Crystal & Symmetry & System & Functional & Remark & Result \\
\hline
added Mo atom in a-ZrSiO$_4$ & - & charge +3, Fermi level at mid-gap, mean over cells' lowest sites & DD-PBE0 on r²SCAN geometries & not checked against measurements; a learned potential made the glass & solution energy (against a free Mo atom) -4.68 eV \\
free-standing HfO$_2$ slab (parent phase: non-polar orthorhombic Pbcn, orientation: (111), cation layers: 5) & - & indexed on a 4.9 × 5.7 × 5.2 Å cell, at -1.5% biaxial strain, bare & r²SCAN+rVV10 & not checked against measurements; it may have no barrier to the lower form; only metastable & polar displacement of the cations relative to the anions in the film's middle (in-plane magnitude) 0.084 Å; polar displacement of the cations relative to the anions in the film's middle (out-of-plane magnitude) 0.000 Å \\
Al/Ru-terminated RuAl(110) with adsorbed CH$_2$N & - & - & rev-vdW-DF2 & - & net Bader charge on the adsorbate -0.98 e; work function change on adsorption (one adsorbate per 1.01 nm²) -0.17 eV; highest harmonic wavenumber of the adsorbate 3063 cm-1 \\
ZrS2 & P-3m1 & 1T polytype, in shear on (0001) along [1-100], other stresses relaxed & r²SCAN+rVV10 & the indices depend on the axes' setting, which may be turned 180° about c from the usual one & shortest Zr-S distance (among the unstrained crystal's neighbours, at the highest stress) 2.57 Å; longest Zr-S distance (among the unstrained crystal's neighbours, at the highest stress) 2.57 Å \\
monoclinic gallium sesquioxide & - & Pb dopant on a Ga site, on the Ga site with 6 O neighbours at a mean 2.00 Å, net spin 0 μB at charge +1 and 1 μB at charge 0 & HSE06 & one charge is never the lowest (negative U); such values missed their lab check & relaxation energy (charge +1, from the geometry of charge 0) 1.25 eV; Huang Rhys factor (charge +1, from the geometry of charge 0) 28; effective phonon energy (charge +1, along the +1/0 configuration coordinate) 40 meV; effective phonon energy (charge 0, along the +1/0 configuration coordinate) 35 meV \\
HCOOH* → COOH* + H* on Ir(211) precovered with 1.8 CH$_2$CHCH$_2$/nm² & - & 1.09 nm² cell & rev-vdW-DF2 & this method missed its lab check on clean surfaces' barriers; the clean surface's value is doubtful & energy of the transition state less that on the clean surface, both relative to the gas 0.08 eV \\
GaN(10$\bar{1}$0) with NH$_2$ and H coadsorbed one per site on all first-layer Ga and N atoms respectively & - & band of the antisymmetric deformation of CH3 bonded to Si (6 modes per cell) at the reacting site after the step N-H* + SiMe3(NMe2) → N-SiMe3* + HNMe2, 1.0 nm² cell & PBEsol & not checked against measurements; another conformer than in r2SCAN+rVV10; the product may have lower forms & infrared intensity (per cell, field normal to the surface) 5.0 km/mol \\
amorphous InGaZnO_x (In/Ga/Zn molar ratio 1/1/2) & - & O atom (neighbours Ga at 1.88 Å (which has 4 O), Zn at 1.97 Å (4 O), Zn at 1.99 Å (4 O), Zn at 2.13 Å (5 O)), defect-free, quenched sample 8, 1 eV broadening, energy scale calibrated to ZnO's measured peak & LAK with a full core hole on r²SCAN geometries & not checked against measurements; a learned potential made the glass & peak cross-section of the O K-edge absorption (1st of 3 peaks) 1.25 Mb; peak cross-section of the O K-edge absorption (2nd of 3 peaks) 0.80 Mb; peak cross-section of the O K-edge absorption (3rd of 3 peaks) 0.47 Mb \\